Task: estimate the r2SCAN+rVV10 result for monoclinic CsGaSnTe₄ [C2/c].
Answer: net moment 0.00 μB/atom

Q: What does r²SCAN give for tetragonal LaGdO₂Cl₂ [P4mm]?
A: The net moment is 0.00 μB/atom.

Task: estimate the r²SCAN result for trigonal BaEuSi₄ [P3̄m1].
Answer: net moment 0.00 μB/atom

Task: estimate the GGA-PBE result for gamma-Be₂(BO₃)F.
Answer: net moment 0.00 μB/atom

Q: What does GGA-PBE give for Li3Y3FeSb2 [P-62m]?
A: The net moment is 0.00 μB/atom.

Task: estimate the r2SCAN+U result for CaCr₂O₄ spinel.
Answer: net moment 0.86 μB/atom

Task: estimate the HSE06+D3 result for monoclinic AlOF [P2₁/c].
Answer: net moment 0.00 μB/atom

Q: What does GGA-PBE give for rhombohedral Cs₆CdP₂Te [R3̄m]?
A: The net moment is 0.00 μB/atom.

Task: estimate the rev-vdW-DF2 result for triclinic RbH₂PO₄ [P1].
Answer: net moment 0.00 μB/atom

Task: estimate the r²SCAN result for orthorhombic MoAlB₄ [Immm].
Answer: net moment 0.00 μB/atom

Q: What does r2SCAN+rVV10 give for tetragonal Co₂SeI₂ [I4̄m2]?
A: The net moment is 0.00 μB/atom.

Task: estimate the r²SCAN result for monoclinic Er₁₁Au₃ [P2₁/m] (remark: 4f moments left out; the magnetic order is undecided).
Answer: net moment 0.10 μB/atom